compound, symmetry, system, functional, result
Al2LuLaO6, "P4/nbm, #125", -, r²SCAN, direction-averaged hole mass mh (harmonic mean) 1.167 m₀
Ga2TeSe, -, sheet, r²SCAN, direction-averaged hole mass mh (harmonic mean) 0.207 m₀; mean 2D Young's modulus 70.72 N/m